DFT results

Cs₂ZnO₂ in Ibam was studied in optB86b-vdW+U, where its theoretical direct band gap equals 2.253 eV.

Within PET-OMat-S (machine-learned potential), Fe₃Ga in Immm (remark: without LO-TO splitting) is found to have an ω_max(Γ) of 275 cm⁻¹.